Calculated properties

PBEsol gives Cu substituting for Au in B11 TiAu (P4/nmm) (1 in 16) a substitutional energy of 0.7 eV.
SevenNet-l3i5 (machine-learned potential) gives a neutral Au-on-V antisite in VAu3 (I4/mmm) (32-atom cell, Au-rich) (remark: doubtful: it relaxed to a cell whose proportions differ from the given one's by over 8%) a defect formation energy of 0.2 eV.
PBEsol predicts that a V_Mg[0] center in cubic BaCaMgZn (F4̄3m) (32-atom cell) has a N(E) within ~0.4 eV of EF of 0.868 states/eV per atom.
r2SCAN+rVV10 gives a monoclinic As₃BGa₃N(0 1 0) slab (Cm) (7.3 Å film) an electron affinity χ of 4.0 eV.